Simulation summary

r²SCAN+U run on triclinic Fe4O3F5 (No. 2) finished: μ_0M = 0.086 T